| Compound | Symmetry | Functional | Result |
|---|---|---|---|
| CdMgTe2 | #123 | MS2 | DOS near E_F (about ±0.2 eV) 0.270 states/eV per atom; average electron speed at the Fermi level 4.277 10⁵ m/s |
| Nb2Cu | #11 | DFT (PBEsol) | DOS near E_F (about ±0.2 eV) 0.801 states/eV per atom |